Calculated properties

According to optB88-vdW//rev-vdW-DF2, the reaction Ir(acac)3(g) + 9/2 O2(g) → Ir(s) + 15 CO(g) + 21/2 H2(g) (acac: acetylacetonate) (remark: this method missed its lab check, putting depositions too far uphill) has an electronic energy change of the reaction, ΔE of 1.33 eV, a reaction free energy at 200 °C with each gas at 1 bar of -15.43 eV, a reaction free energy at 300 °C with each gas at 1 bar of -18.31 eV and a reaction free energy at 400 °C with each gas at 1 bar of -21.20 eV.
According to r2SCAN+rVV10//rev-vdW-DF2, the reaction 3/2 ScCp2Cl(g) + SiH4(g) → ScSi(s) + 1/2 ScCl3(g) + 3 CpH(g) + 1/2 H2(g) (remark: this method missed its lab check, putting depositions too far uphill) has an electronic energy change of the reaction, ΔE of 2.79 eV, a reaction free energy at 200 °C with each gas at 1 bar of 1.75 eV, a reaction free energy at 300 °C with each gas at 1 bar of 1.51 eV and a reaction free energy at 400 °C with each gas at 1 bar of 1.29 eV.
At the rev-vdW-DF2 level, the reaction Co(iPr-amd)2(g) + 6 HCHO(g) → Co(s) + 6 C2H2(g) + 4 HCN(g) + 6 CO(g) + 15 H2(g) (iPr-amd: N,N'-diisopropylacetamidinate) (remark: this method missed its lab check, putting depositions too far uphill) shows an electronic energy change of the reaction, ΔE of 27.09 eV, a reaction free energy at 200 °C with each gas at 1 bar of 7.01 eV, a reaction free energy at 300 °C with each gas at 1 bar of 3.64 eV and a reaction free energy at 400 °C with each gas at 1 bar of 0.22 eV.
At the rev-vdW-DF2 level, the reaction TiCl4(g) + 2 SiH3CH3(g) → TiSi2(s) + 2 CH4(g) + 4 HCl(g) (remark: this method missed its lab check, putting depositions too far uphill) shows an electronic energy change of the reaction, ΔE of 2.23 eV, a reaction free energy at 200 °C with each gas at 1 bar of 0.70 eV, a reaction free energy at 300 °C with each gas at 1 bar of 0.38 eV and a reaction free energy at 400 °C with each gas at 1 bar of 0.05 eV.